- Ta2TiCo9 in #164, -1.5% biaxial strain in the (0001) plane: PET-MAD-S 1.6 (machine-learned potential) energy relative to the unstrained structure 8.959 meV per atom, half-trace of the in-plane stress tensor (compression negative) -8.600 GPa
- half-Heusler HfPdSn in #216, +1.2% biaxial strain in the (111) plane: PBEsol energy relative to the unstrained structure 4.449 meV per atom, half-trace of the in-plane stress tensor (compression negative) 2.949 GPa
- AcAg2BS4 in #23, -3.6% uniaxial strain along [100]: PBEsol energy relative to the unstrained structure 5.577 meV per atom, axial stress under uniaxial loading (tensile positive) -2.554 GPa
- In2SbGaAlAs5 in Cm, +3% uniaxial strain along [001]: r2SCAN energy relative to the unstrained structure 4.341 meV per atom, axial stress under uniaxial loading (tensile positive) 1.798 GPa
- antiperovskite Ca3SnO in #221, -3% uniaxial strain along [111]: PBEsol energy relative to the unstrained structure 8.076 meV per atom, axial stress under uniaxial loading (tensile positive) -3.932 GPa
- Zn4InGaO7 in #194, +2% uniaxial strain along [1-100]: r2SCAN energy relative to the unstrained structure 2.169 meV per atom, axial stress under uniaxial loading (tensile positive) 2.998 GPa
- ordered Al0.8Ga0.2N in #71, -1.2% biaxial strain in the (001) plane: PBEsol energy relative to the unstrained structure 5.095 meV per atom, half-trace of the in-plane stress tensor (compression negative) -8.154 GPa
- stannite-type Cu2HgGeS4, +1% biaxial strain in the (110) plane: r2SCAN energy relative to the unstrained structure 1.659 meV per atom, half-trace of the in-plane stress tensor (compression negative) 1.325 GPa
- wurtzite aluminium antimonide, +1.5% biaxial strain in the (0001) plane: PBEsol energy relative to the unstrained structure 4.745 meV per atom, half-trace of the in-plane stress tensor (compression negative) 1.716 GPa
- In6As5N in #157, +0.5% biaxial strain in the (10-10) plane: r²SCAN+D4 energy relative to the unstrained structure 0.429 meV per atom, half-trace of the in-plane stress tensor (compression negative) 0.579 GPa
- ordered AlAs0.25Sb0.75 in #115, +2% uniaxial strain along [100]: r2SCAN energy relative to the unstrained structure 3.073 meV per atom, axial stress under uniaxial loading (tensile positive) 1.756 GPa
- ordered Zr0.25Ti0.75Si in #8, +2% uniaxial strain along [100], other dimensions held: MACE-MPA-0 (machine-learned potential) energy relative to the unstrained structure 4.153 meV per atom, axial stress under uniaxial loading (tensile positive) 4.184 GPa
- Ga2AlP2As in P3m1, +1.2% biaxial strain in the (0001) plane: PET-MAD-S 1.6 (machine-learned potential) energy relative to the unstrained structure 3.169 meV per atom, half-trace of the in-plane stress tensor (compression negative) 1.968 GPa
- PbCdSn2Se4 in #10, +1.5% uniaxial strain along [100]: PET-MAD-S 1.6 (machine-learned potential) energy relative to the unstrained structure 0.965 meV per atom, axial stress under uniaxial loading (tensile positive) 0.776 GPa
- titanium trisulphide in #63, -1.5% biaxial strain in the (010) plane: rVV10 energy relative to the unstrained structure 4.159 meV per atom, half-trace of the in-plane stress tensor (compression negative) -2.367 GPa
- Ti2AgAl3 in #65, +0.75% biaxial strain in the (010) plane: EAM (force field) (remark: doubtful: it relaxed to a cell whose proportions differ from the given one's by over 8%) energy relative to the unstrained structure 0.252 meV per atom, half-trace of the in-plane stress tensor (compression negative) 0.309 GPa